We ran r2SCAN on A15 Nb3Os (space group Pm-3n) and found that its root-mean-square Fermi velocity is 4.74 10⁵ m/s, its plasma frequency along a is 4.84 eV, its plasma frequency along b is 4.84 eV and its plasma frequency along c is 4.84 eV.
When Y5AsS4 (space group Immm) is calculated with r2SCAN, the root-mean-square Fermi velocity is 7.98 10⁵ m/s, the plasma frequency along a is 5.54 eV, the plasma frequency along b is 6.16 eV and the plasma frequency along c is 5.05 eV.
We ran r2SCAN on SrNiAs2 (space group Cmcm) and found that its root-mean-square Fermi velocity is 5.77 10⁵ m/s, its plasma frequency along a is 4.01 eV, its plasma frequency along b is 2.27 eV and its plasma frequency along c is 4.73 eV.
When KBaBi2O6 (space group I-42m) is calculated with r2SCAN, the root-mean-square Fermi velocity is 10.93 10⁵ m/s, the plasma frequency along a is 3.81 eV, the plasma frequency along b is 3.81 eV and the plasma frequency along c is 3.90 eV.
We ran r2SCAN on VMo3 (space group Fm-3m) and found that its root-mean-square Fermi velocity is 7.89 10⁵ m/s, its plasma frequency along a is 7.31 eV, its plasma frequency along b is 7.31 eV and its plasma frequency along c is 7.31 eV.
We ran r2SCAN on Ti3Si2 (space group P4/mbm) and found that its root-mean-square Fermi velocity is 3.07 10⁵ m/s, its plasma frequency along a is 2.91 eV, its plasma frequency along b is 2.91 eV and its plasma frequency along c is 4.33 eV.
When Y2Au2In (space group P4/mbm) is calculated with r2SCAN, the root-mean-square Fermi velocity is 4.65 10⁵ m/s.
We ran r2SCAN on Ca2Ni2In (space group C2/c) and found that its root-mean-square Fermi velocity is 3.29 10⁵ m/s, its plasma frequency along a is 2.49 eV, its plasma frequency along b is 2.35 eV and its plasma frequency along c is 3.34 eV.